First-principles data

## hydroxylated monoclinic HfO2(-111), with 2.3 terminal OH and 2.3 bridging OH per nm², band of the symmetric Mo-O stretch of O bonded to Hf and Mo (one mode per cell) at the reacting site after the step O-H* + O-MoO2Cl* → (O)2MoO2* + HCl (earlier: MoO2Cl2 binds at O-H and loses Cl as HCl), 1.3 nm² cell
rev-vdW-DF2 results
remark: other bonds also changed, which the equation doesn't show; the product may have lower forms
average length of the stretching bonds: 1.826 Å

## bromine-doped CdTe (F-43m) with a dopant concentration of 2.3×10²⁰ atoms/cm³ (1.56% of the tellurium replaced), periodic impurity array (q = 0), undoped r2SCAN+rVV10 latt. params., w/o SOC
r²SCAN results
remark: the same calculation in HSE06 missed its lab check
rigid-band blue shift of the absorption edge of the undoped host at the same electron density: 0.850 eV
electron effective mass from the plasma frequency (undoped host, rigid bands, same n): 0.275 m0
unscreened free-carrier plasma energy from rigid filling of the undoped host's conduction bands to the same electron concentration: 1.06 eV

## (111)-oriented TiN with O on every N site of the next growth layer and H attached to one of every three such O atoms, Cl atom (in Cl5Si2; bonded to Si; one of 5 alike) of the adsorbed product of the step O-H* + Si2Cl6 → O-Si(SiCl3)Cl2* + HCl (SiCl3 = trichlorosilyl), surface concentration Γ = 1.08 nm⁻²
r2SCAN+rVV10 results
remark: an idealized termination; the product may have lower forms
d_Cl-Si: 2.05 Å
height z (z = 0 at the top heavy atom of the adsorbate-free surface): 4.9 Å

## indium gallium oxide (amorphous, 1 In per 1 Ga), O atom (bonded to 2 In and 1 Ga; 3.33 Å from the defect) at an O vacancy holding one H (charge +1; as H on metal; the missing O was bonded to 1 In and 2 Ga; nearest metals Ga at 1.6 Å, In at 2.1 Å, Ga at 2.1 Å, In at 3.5 Å and Ga at 3.7 Å)
HSE06 on r2SCAN geometries results
remark: such values missed their lab check; a learned potential made the glass
¹⁷O C_Q: 4.00 MHz

## reaction Ir(C2H4)2(acac)* → Ir(C2H4)2* + acac* on Ir(211) precovered with 6.6 CH3 per nm², 1.82 nm² cell, acac: acetylacetonate
r2SCAN+rVV10//rev-vdW-DF2 results
remark: the same calculation in rev-vdW-DF2 missed its lab check on clean surfaces' barriers; the barrier may be far too high, as the path may not begin at the reactant's lowest pose; DFT didn't follow the whole path; it binds differently on the clean surface
ΔΔE_TS (covered − clean, each vs. gas phase): 3.31 eV

## amorphous In-Ga oxide (In:Ga = 1:5), Ga atom (bonded to 5 O; 3.55 Å from the defect) at an O vacancy (charge 0; the missing O was bonded to 1 In and 2 Ga; nearest metals Ga at 1.5 Å, Ga at 1.7 Å, In at 2.2 Å, Ga at 3.5 Å and Ga at 3.6 Å)
LAK on r2SCAN geometries results
remark: such values missed their lab check; a learned potential made the glass
nuclear quadrupole coupling constant C_Q of ⁷¹Ga: 15.9 MHz

## gas-phase abstraction Rh(EtCp)(cod) + OH → Rh(cyclo[C(CH2CH2)CHCHCHCH])(cod) + H2O, cod: 1,5-cyclooctadiene
ωB97X-D3(BJ) results
doublet TS entropy relative to isolated reactants (T = 298 K, p = 1 bar): -116.8 J/(mol K)
ZPE contribution to ΔH‡ relative to the separated reactants on the doublet surface: -7.6 kJ/mol

## cubic O$_3$SrTi (space group Pm$\bar{3}$m), Be$_{\mathrm{Ti}}$, Δμ$_i$ = 0 for all elements, relative to the elemental phases
HSE06 results
remark: a hybrid suits this metal reservoir poorly; not checked against measurements
defect formation energy at mid-gap: 5.67 eV
most stable charge state with the Fermi level at midgap: -2 e
formation energy at the VBM for charge state +2: 4.65 eV
formation energy at the VBM for charge state -2: 9.00 eV

## w-AlN, Ga$_{\mathrm{Al}}$–Ge$_{\mathrm{Al}}$ complex, charge 0, spin 1/2, about Cs symmetry, nucleus: Al with 4 N at 1.89 to 1.91 Å, 2.93 Å from the atom with the most spin, mean of 2 alike
r2SCAN on HSE06 geometries results
remark: this charge is never the stable one; the isotropic part lacks core polarization
a$_{iso}$(²⁷Al): -11.5 MHz
²⁷Al anisotropic hyperfine constant b (A∥ = a + 2b): 1.40 MHz

## amorphous In-Ga-Zn-O (In:Ga:Zn = 2:1:3), Zn atom (bonded to 4 O at 1.89 to 2.03 Å), pristine structure from quench run 6
r2SCAN with semicore states results
remark: such values missed their lab check; a learned potential made the glass
⁶⁷Zn NQCC (C_Q): 27.9 MHz

## beta-Ga$_2$O$_3$, Li$_{\mathrm{Ga}}$–Si$_{\mathrm{Ga}}$ complex, charge 0, spin 1/2, on the Ga site with 4 O at a mean 1.84 Å and the Ga site with 4 O at a mean 1.84 Å, about C1 symmetry, nucleus: Ga with 6 O at 1.93 to 2.08 Å, 2.01 Å from the atom with the most spin
DD-PBE0 on HSE06 geometries results
remark: the isotropic part lacks core polarization
⁶⁹Ga isotropic hyperfine coupling: -57.9 MHz
dipolar hyperfine coupling T(⁶⁹Ga) (A∥ = A$_{iso}$ + 2T): -0.55 MHz

## Si$_{0.5}$Ge$_{0.5}$(100)-(2×1), with one F on each dimer atom, etch step F(g) → F (on the site's own Si), with the surface's Si-Si parted (the first reaction of F• near the Si-Ge dimer bond of (*GeF)(*Si)2SiF), r(Si–F) 1.59 Å, r(Si–Si) 2.35 and 2.36 Å, r(Si–Ge) 2.47 Å in the initial state, 1.22 nm² cell
HSE06-D3(BJ)//r2SCAN+rVV10 results
remark: this method missed its lab check on barriers; a barrierless path may exist; a lower path may exist; another bond may react more easily; its electronic state is in doubt; one random arrangement of the alloy; semilocal DFT tends to lower or remove radicals' barriers; the etchant has already bound at the start; the saddle may be that of another motion
barrier height above an intermediate: 0.45 eV
transition-state energy relative to the separated reactants: -2.34 eV